{"formula": "CaH2O2", "sg": "P-3m1", "case": "+1.5% biaxial strain in the (0001) plane", "xc": "PBEsol+D3(BJ)", "directionally averaged hole effective mass (harmonic mean) [m0]": 1.233}
{"formula": "tetragonal Ti2PbSrO6", "sg": "P4/mmm", "xc": "DFT-PBE", "remark": "doubtful", "directionally averaged hole effective mass (harmonic mean) [m0]": 1.470}
{"formula": "tetragonal ZrHfGe2O8", "sg": "I-4", "xc": "DFT-PBEsol", "remark": "doubtful", "directionally averaged hole effective mass (harmonic mean) [m0]": 1.380}
{"formula": "monoclinic InScN2", "sg": "C2/m", "xc": "DFT-PBE", "remark": "doubtful", "directionally averaged hole effective mass (harmonic mean) [m0]": 0.619}
{"formula": "rhombohedral CdPbSSe", "sg": "R3m", "case": "at 2 GPa", "xc": "revPBE+D3(BJ)", "directionally averaged hole effective mass (harmonic mean) [m0]": 0.434}
{"formula": "KHF2", "sg": "I4/mcm", "case": "+1.5% uniaxial strain along [100]", "xc": "DFT (LDA)", "remark": "doubtful", "directionally averaged hole effective mass (harmonic mean) [m0]": 4.538}
{"formula": "orthorhombic AgYSTe", "sg": "Pmm2", "case": "+1% biaxial strain in the (001) plane", "xc": "DFT-PBEsol", "remark": "doubtful: the gap is so narrow that the bands may be inverted", "directionally averaged hole effective mass (harmonic mean) [m0]": 0.738}
{"formula": "tetragonal Zn2SnMgO4", "sg": "P-42m", "xc": "mBJ", "remark": "doubtful", "directionally averaged hole effective mass (harmonic mean) [m0]": 1.968}